Calculated properties

PBEsol on r2SCAN geometries predicts that an additional rhodium atom in the amorphous Na2Si2O5 matrix (charge 0, mean over cells) (remark: not checked against measurements; a learned potential made the glass) has a diffusion barrier for 10 Å of travel starting at the global-minimum site of 1.93 eV.